DFT results

With DFT-HSE06, we obtain for the ScZrRh2 (110) surface (No. 225) (9.1 Å thin film) (remark: doubtful: it includes the strain energy of another functional's geometry) a specific surface energy of 1.5 J/m2.

Calculations on YScInN3 (No. 129) with DFT-HSE06 yield a calculated largest energy gap near the Fermi level of 1.661 eV and a calculated occupied-unoccupied gap of 1.661 eV.